| crystal | space group | system | theory | remark | result |
|---|---|---|---|---|---|
| ZrO2 | P42/nmc | Ag on Zr's site | HSE06 | - | d<sub>NN</sub>(Ag–O) at q = -2 2.14 Å; silver displacement from the lattice site in the -2 charge state 0.16 Å; d<sub>NN</sub>(Ag–O) at q = -3 2.35 Å; silver displacement from the lattice site in the -3 charge state 0.00 Å |
| Si2ON2 | Cmc21 | interstitial Ag | r2SCAN | this charge state isn't settled | d<sub>NN</sub>(Ag–O) at q = -2 2.35 Å; d<sub>NN</sub>(Ag–Si) at q = -3 2.49 Å |
| baddeleyite-type HfO<sub>2</sub> | - | interstitial Ag (Ag<sub>i</sub>) | HSE06 | - | d<sub>NN</sub>(Ag–O) at q = +3 1.95 Å; d<sub>NN</sub>(Ag–O) at q = +2 2.07 Å; d<sub>NN</sub>(Ag–O) at q = +1 2.12 Å; d<sub>NN</sub>(Ag–O) at q = -1 2.12 Å |